Calculated properties

| compound | space group | system | theory | remark | ionization energy [eV] |
|---|---|---|---|---|---|
| ordered In0.6Ga0.4P0.8Sb0.2 (010) | Cm, No. 8 | 8.2 Å thin film | r2SCAN+D3(BJ)-ATM | - | 5.36 |
| ordered HgS0.5Te0.5 (110) | I-42d, No. 122 | 6.6 Å thin film | HSE06 | - | 5.65 |
| W2SeTe3 | Pmc21 | sheet, 2 layers | TASK | doubtful | 4.16 |
| ordered PbS0.75Se0.25 (100) | Pmmn, No. 59 | 4.2 Å thin film | PBEsol | - | 4.79 |
| ordered Ba0.5Sr0.5ZnSi0.5Sn0.5 (11-20) | P3m1, No. 156 | 4.4 Å thin film | HSE06 | doubtful: this k-mesh is coarse for a metal | 3.23 |
| K2MgGeS4 | I-42m | (100) surface, 7.6 Å film | HSE06 | - | 6.95 |
| ZrS2I2 | C2/m, No. 12 | isolated sheet, layer count 1 | rVV10 | - | 6.17 |
| ZnP2 | Pna21 | (100) surface, 4.6 Å film | WC | - | 5.01 |
| Cs2KI3 | - | (11-20) slab, t_film ≈ 10 Å, surface ∥ parent {110}_cubic | HSEsol | - | 5.93 |
| CdHgTe2 | I-42d | (110) surface, 9.2 Å film | HISS | - | 5.78 |
| Hg2InSe | C2/m | (110) surface, 7.8 Å film | HISS | - | 5.03 |
| ordered In0.2Al0.8P0.2As0.8 (010) | Cm, No. 8 | 8.1 Å thin film | LDA | - | 5.44 |